The ligand transfer Cl* + BBr3 → Br* + BClBr2, which hands Br to a top Hf atom (originally bonded to 4 O and 3 Cl) on chlorinated m-HfO2(-111) with 9.2 Cl/nm² (A = 1.31 nm² per surface cell) was studied in r²SCAN+rVV10 (remark: includes the strain of a crowded layer), where its zero-point correction to the activation barrier (from the adsorbed state) equals 0.00 eV, its zero-point correction to the transition-state energy (relative to the separated reactants) equals 0.01 eV and its zero-point correction to the adsorption energy before reaction equals 0.01 eV.
The etch step (*O)3Si(CH3) + HF(g) + HF(g) → (*O)3SiF + CH4(g) + HF(g) (HF replacing CH3, with a second HF as the proton's relay) on amorphous SiO2 with 4.1 Si-CH3 per nm² (at the Si that starts bonded to O at 1.61, O at 1.64, O at 1.66 and C at 1.84 Å, whose 1.84 Å bond breaks, 1.45 nm² cell) was studied in r²SCAN+rVV10 (remark: one patch of a glass that a learned potential made; one site of one small amorphous model), where its zero-point correction to the activation barrier (from the adsorbed state) equals -0.07 eV, its zero-point correction to the transition-state energy (relative to the separated reactants) equals 0.07 eV and its zero-point correction to the co-adsorption energy of both molecules before reaction equals 0.14 eV.
The etch step (*C)3SiH + HF(g) + HF(g) → (*C)3SiF + HF(g) + H2(g) (HF replacing H, with a second HF as the proton's relay) on 4H-SiC(0001) with a single hydrogen atom chemisorbed on each first-layer Si atom (0.98 nm² slab model) was studied in r²SCAN+rVV10 (remark: on the hexagonally stacked one of this polytype's two terraces), where its zero-point correction to the activation barrier (from the adsorbed state) equals -0.07 eV, its zero-point correction to the transition-state energy (relative to the separated reactants) equals 0.04 eV, its zero-point correction to the co-adsorption energy of both molecules before reaction equals 0.10 eV and its zero-point correction to the reaction energy (from the separated reactants to the separated products) equals -0.13 eV.
The reaction O-H* + InEt3 → O-InEt2* + C2H6 (first ligand exchange) on hydroxylated wurtzite ZnO(0001) with 5.6 bridging OH/nm² (lateral cell area of 1.08 nm²) was studied in r²SCAN+rVV10 (remark: the polar slab has an unscreened field), where its zero-point correction to the activation barrier (from an intermediate) equals -0.12 eV, its zero-point correction to the transition-state energy (relative to the separated reactants) equals 0.03 eV, its zero-point correction to the adsorption energy before reaction equals 0.04 eV and its zero-point correction to the reaction energy (from the separated reactants to the separated products) equals 0.08 eV.
Within r²SCAN+rVV10, the reaction GeH3* → GeH2* + H* (decomposition of an adsorbed fragment; the group's H moves to a surface Si atom that is three or more bonds from its site, and its Ge atom bonds to a surface Ge atom that is two bonds from its site) at the two atoms of one dimer (Si-GeH3 and Si-H) on otherwise clean Si(001)-2×1 with one Ge atom occupying the closest equivalent top site that is not bonded to the site (lateral cell area of 2.36 nm²) (remark: a bare dimer is flat rather than buckled in some state; a structure isn't fully relaxed) is found to have a zero-point correction to the activation barrier of -0.11 eV.
Within r²SCAN+rVV10, the reaction In(CH3)3(g) + H* → In(CH3)2* + CH4(g) (exchange with a surface group; the molecule's C atom bonds to the surface group's H atom, and the rest of the molecule stays on the surface) at a surface N adatom on H-covered GaN(0001) with a 2×2 N-adatom reconstruction (lateral cell area of 1.05 nm²) is found to have a zero-point correction to the activation barrier (from the adsorbed state) of -0.10 eV, a zero-point correction to the transition-state energy (relative to the separated reactants) of -0.09 eV, a zero-point correction to the adsorption energy before reaction of 0.01 eV and a zero-point correction to the reaction energy (from the separated reactants to the separated products) of 0.00 eV.
The reaction SiH3CH3(g) → SiH2CH3* + H* (dissociative adsorption) at the two atoms of one dimer (bare Si and bare Si) on otherwise Cl-covered Si(001)-2×1 (2.36 nm² cell) was studied in r²SCAN+rVV10, where its zero-point correction to the activation barrier (from the adsorbed state) equals -0.04 eV, its zero-point correction to the transition-state energy (relative to the separated reactants) equals 0.01 eV, its zero-point correction to the adsorption energy before reaction equals 0.04 eV and its zero-point correction to the reaction energy (from the separated reactants to the product) equals 0.06 eV.
Within r²SCAN+rVV10, the reaction AsH2C(CH3)3(g) → AsHC(CH3)3* + H* (dissociative adsorption) at the two atoms of one dimer (bare Ge and bare Ge) on H/Ge(001)-(2×1), H-covered everywhere but the reaction site (lateral cell area of 2.56 nm²) is found to have a zero-point correction to the activation barrier (from the adsorbed state) of -0.08 eV, a zero-point correction to the transition-state energy (relative to the separated reactants) of -0.06 eV, a zero-point correction to the adsorption energy before reaction of 0.03 eV and a zero-point correction to the reaction energy (from the separated reactants to the product) of 0.00 eV.
The etch step *WCl + *Cl → WCl2(g) (the W is an adatom, and takes Cl from the terrace) on W(110) at a terrace loading of 3.5 Cl/nm² (A = 1.13 nm² per surface cell) was studied in r²SCAN+rVV10, where its zero-point correction to the activation barrier equals -0.02 eV.
The reaction H* + H* → H2(g) (recombinative desorption) at the two atoms of one dimer (Si-H and Si-H) on Si(001)-(2×1), otherwise clean, 1 subsurface Ga atom under the site (lateral cell area of 2.36 nm²) was studied in r²SCAN+rVV10, where its zero-point correction to the activation barrier equals -0.10 eV and its zero-point correction to the reaction energy (to the separated products) equals -0.16 eV.
Within r²SCAN+rVV10, the ligand transfer F* + HCl → Cl* + HF, which hands Cl to a top Sc atom (originally bonded to 5 F) on ScF3(100) surface at its five-coordinated site (A = 1.62 nm² per surface cell) (remark: the saddle covers only a later part of the step; the saddle may be that of another motion) is found to have a zero-point correction to the activation barrier (from the start of the path) of 0.05 eV and a zero-point correction to the transition-state energy (relative to the separated reactants) of 0.10 eV.
Within r²SCAN+rVV10, the etch step *Al + *NH + HCl(g) + H2O(g) → *Al-Cl + *NH-H + H2O(g) (HCl splitting its H-Cl bond over Al and NH, with H2O as the proton's relay) on AlN(10-10), with one F on each top Al and one H on each top N (0.93 nm² cell) is found to have a zero-point correction to the activation barrier (from the adsorbed state) of 0.10 eV, a zero-point correction to the transition-state energy (relative to the separated reactants) of 0.21 eV, a zero-point correction to the co-adsorption energy of both molecules before reaction of 0.11 eV and a zero-point correction to the reaction energy (from the separated reactants to the separated products) of 0.14 eV.
The etch step (*N)2(*NH)SiBr + HF(g) + H2O(g) → (*N)2(*NH)SiF + HBr(g) + H2O(g) (HF replacing Br, with H2O as the proton's relay) on β-Si3N4(0001) with 6.0 NH2 and 6.0 NH per nm² (1.50 nm² cell) was studied in r²SCAN+rVV10 (remark: the saddle covers only part of the step), where its zero-point correction to the activation barrier (from the adsorbed state) equals -0.02 eV and its zero-point correction to the transition-state energy (relative to the separated reactants) equals 0.14 eV.
Within r²SCAN+rVV10, the reaction MoCl4* → MoCl3* + Cl* (further dissociation; following MoCl5 → MoCl4* + Cl*; the grafted Mo is bonded to four Al of the surface) on clean (111) surface of Al (lateral cell area of 1.10 nm²) (remark: other bonds change too; the saddle covers only part of the step; the saddle may be that of another motion) is found to have a zero-point correction to the activation barrier of -0.01 eV.
The etch step *RuO + *O → RuO2(g) (the Ru is an adatom, and takes O from the terrace) on Ru(0001) with 8.9 O per nm² on its terrace (1.01 nm² cell) was studied in r²SCAN+rVV10, where its zero-point correction to the activation barrier equals -0.03 eV.
Within r²SCAN+rVV10, the reaction H* + H* → H2(g) (recombinative desorption) at the two atoms of one dimer (Si-H and Si-H) on otherwise clean Si(001)-2×1, with one Sn atom just under the site (2.36 nm² cell) is found to have a zero-point correction to the activation barrier of -0.10 eV and a zero-point correction to the reaction energy (to the separated products) of -0.16 eV.
Within r²SCAN+rVV10, the reaction Sb (second layer) + Si (top layer) → Sb (top layer) + Si (second layer) (direct exchange between the top two layers; the two bonded atoms swap places directly, with no adatom or vacancy to help) on clean Si(001)-(2×1) (lateral cell area of 2.36 nm²) (remark: a bare dimer is flat rather than buckled in some state; its electronic state is in doubt) is found to have a zero-point correction to the activation barrier of -0.03 eV.
Within r²SCAN+rVV10, the etch step *NbCl2 + *Cl → NbCl3(g) (the Nb is an adatom, and takes Cl from the terrace) on Nb(110) at a terrace loading of 0.8 Cl/nm² (A = 1.23 nm² per surface cell) (remark: the saddle may be that of another motion) is found to have a zero-point correction to the activation barrier of -0.01 eV.
The etch step *In + *PH2 + HF(g) → *In-F + PH3(g) (HF turning PH2 into PH3; once the site has reacted with 1 HF) on InP(100)-(2×2), ending in P dimers with one H each (1.39 nm² cell) was studied in r²SCAN+rVV10, where its zero-point correction to the activation barrier (from the adsorbed state) equals -0.02 eV, its zero-point correction to the transition-state energy (relative to the separated reactants) equals 0.05 eV, its zero-point correction to the adsorption energy before reaction equals 0.08 eV and its zero-point correction to the reaction energy (from the separated reactants to the separated products) equals -0.09 eV.
The ligand transfer O* + SF4 → O-SF3* + F*, which hands F to a top Co atom (originally bonded to 5 O) on bare CoO(100) (1.42 nm² cell) was studied in r²SCAN+rVV10 (remark: a surface atom is also pulled from its site), where its zero-point correction to the activation barrier (from the adsorbed state) equals 0.00 eV and its zero-point correction to the adsorption energy before reaction equals 0 eV.
The reaction Zn(CH3)2(g) → ZnCH3* + CH3* (dissociative adsorption; ZnCH3 goes to the Ga atom and CH3 to the As atom) at the two atoms of one dimer (bare Ga and bare As) on clean GaAs(001)-c(4×4)α (the dimer is the middle one of its block, 1.28 nm² cell) was studied in r²SCAN+rVV10, where its zero-point correction to the activation barrier (from the adsorbed state) equals -0.02 eV, its zero-point correction to the transition-state energy (relative to the separated reactants) equals 0.01 eV, its zero-point correction to the adsorption energy before reaction equals 0.02 eV and its zero-point correction to the reaction energy (from the separated reactants to the product) equals 0.06 eV.
The reaction O-H* + SiCl4 → O-SiCl3* + HCl (first ligand exchange) on hydroxylated α-Al2O3(0001) with 15.3 bridging OH/nm² (lateral cell area of 1.37 nm²) was studied in r²SCAN+rVV10, where its zero-point correction to the activation barrier (from the adsorbed state) equals -0.02 eV, its zero-point correction to the transition-state energy (relative to the separated reactants) equals -0.01 eV, its zero-point correction to the adsorption energy before reaction equals 0.01 eV and its zero-point correction to the reaction energy (from the separated reactants to the separated products) equals -0.13 eV.
Within r²SCAN+rVV10, the etch step COF2(g) → COF (on 1 O and 1 Ti) + F (on 1 Ti) (COF2 breaking its C-F bond) on bare anatase TiO2(101) (1.16 nm² cell) (remark: the saddle covers only a later part of the step) is found to have a zero-point correction to the activation barrier (from the adsorbed state) of -0.02 eV and a zero-point correction to the transition-state energy (relative to the separated reactants) of 0.02 eV.